Computed values

AgPtBa6 (P-31c, #163) by r²SCAN → total magnetic moment per atom 0.06 μB per atom
C16H11Cl2CuN3O2 (P-1, #2) by r2SCAN+rVV10 → total magnetic moment per atom 0.00 μB per atom
Rh2MnAs (Immm, #71) by r²SCAN → total magnetic moment per atom 1.08 μB per atom
SrCaCuP2O8 (P-1, #2) by r2SCAN+U → total magnetic moment per atom 0.00 μB per atom
Zn2La3Si2 (Immm, #71) by r²SCAN → total magnetic moment per atom 0.00 μB per atom
PdFeLaSb2 (P2_1/m, #11) by r²SCAN → total magnetic moment per atom 0.00 μB per atom
Al2Sc13 (P-1, #2) by r²SCAN → total magnetic moment per atom 0.05 μB per atom
VMnMg6O8 (P4/mmm, #123) by r2SCAN+U → total magnetic moment per atom 0.00 μB per atom
Fe2CoInN (P4/mmm) by r²SCAN → total magnetic moment per atom 1.10 μB per atom
Pd8V2Sb (C2/m, #12) by r²SCAN → total magnetic moment per atom 0.00 μB per atom
NpTlH2F8 (P-1, #2) by r2SCAN+rVV10 → total magnetic moment per atom 0.17 μB per atom
MnSbTe4 (C2/m, #12) by r2SCAN+rVV10 → total magnetic moment per atom 0.49 μB per atom